Calculated properties

ωB97M-V//ωB97X-D3(BJ) predicts that the reactant complex of the gas-phase abstraction Ni(dmap)2 + OH → Ni(CH3N(CH3)CHCH(CH3)O)(dmap) + H2O (doublet; dmap: 1-dimethylamino-2-propoxide) (remark: not checked against measurements) has a ΔH(298 K) relative to separated reactants of -136.8 kJ/mol.